Calculated properties

NaRh(CO3)2 in R-3, rhombohedral by DFT-r2SCAN -> average volume per atom 10.3 Å³ per atom
ZrFe4Sn in F-43m by DFT-HSE06 -> theoretical E_gap 0.00 eV